formula & case & method & remark & calculated average energy of the spin-minority Se p gap state, referenced to the valence-band maximum [eV] & calculated lower band edge of the minority-spin Se p defect band within the gap, above EV [eV] & calculated maximum energy of the minority-spin Se p-derived gap states above the VBM [eV] & filling of the minority-spin Se p level in the gap [%] & localisation on Se of the minority-spin Se p defect level in the gap [%] \\
\hline
InGaZnO4 (R3m) with Se on 11.1% of the Ga sites (1.4×10²¹ cm⁻³) & crystal with Ga and Zn in separate layers, periodic array of neutral dopants, at the undoped r2SCAN lattice, site symmetry m, no spin-orbit coupling & HSE06 on r2SCAN geometries & not checked against measurements; another form is close in energy, and other methods may prefer it & 3.21 & 3.19 & 3.24 & 0.0 & 53 \\